With r²SCAN+rVV10, we obtain for rhombohedral indium sulfide InS [R3m] (T = 300 K) a median speed (heat carriers along the best direction) of 1.5 km/s and a median lifetime (heat carriers along the best direction) of 38 ps.
With r2SCAN, we obtain for orthorhombic rubidium palladium sulfide Rb2Pd3S4 [Fmmm] (T = 300 K) a median speed (heat carriers along the best direction) of 1.5 km/s and a median lifetime (heat carriers along the best direction) of 5.5 ps.
Calculations on monoclinic GeSb [C2/m] (T = 300 K) with r²SCAN+rVV10 yield a median speed (heat carriers along the best direction) of 1.5 km/s and a median lifetime (heat carriers along the best direction) of 33 ps.
With r2SCAN, we obtain for D022 Al3Nb [I4/mmm] (T = 600 K) a median speed (heat carriers along the worst direction) of 3.3 km/s and a median lifetime (heat carriers along the worst direction) of 5.5 ps.